Computed values

| Compound | Symmetry | Theory | Remark | net spin moment [μB/atom] |
|---|---|---|---|---|
| Y3MnO6 | No. 1 | r2SCAN+U | the magnetic order is undecided | 0.40 |